First-principles data

## fluorinated monoclinic HfO2(001) with 7.6 bridging F per nm², recoil ejection of Hf from the surface, kick 25° from the outward normal at a random open azimuth to the Hf atom, which has 4 Hf-O and 2 Hf-F bonds to the surface and lies 1.13 Å below the highest atom, 1.06 nm² cell at 0 K
RPBE on r2SCAN geometries results
remark: not checked against measurements
unrelaxed binding energy of Hf (cost of removal as a neutral atom, all atoms fixed): 22.88 eV

## α-cristobalite SiO2(101) surface carrying 4.9 OCH3 per nm², recoil ejection of O from the surface, oxygen at a depth of 3.31 Å from the slab's highest atom, attached through 2 O–Si bonds, recoiling perpendicularly outward, 0 K, 1.63 nm² cell
r2SCAN+rVV10 on r2SCAN geometries results
remark: not checked against measurements
unrelaxed binding energy of O (cost of removal as a neutral atom, all atoms fixed): 9.58 eV

## rearranged form of amorphous Al2O3 with F, recoil ejection of AlF from the surface, kick along the outward normal to the group AlF as a whole, which has 3 Al-O bonds to the surface and whose Al lies 1.40 Å below the highest atom, 1.11 nm² cell at 0 K
HSE06 on r2SCAN geometries results
remark: not checked against measurements; a learned potential made the glass
energy required to fully detach neutral AlF without re-optimisation of either fragment: 10.72 eV

## initially bare Al(111), then modified (added Br: 4.8 per nm²), recoil ejection of Br from the surface, kick along the outward normal to the Br atom, which has 1 Br-Al bond to the surface and is outermost, 0.83 nm² cell at 0 K
r2SCAN meta-GGA results
remark: this method missed its lab check on differences between elements' cohesive energies
unrelaxed binding energy of Br (cost of removal as a neutral atom, all atoms fixed): 4.00 eV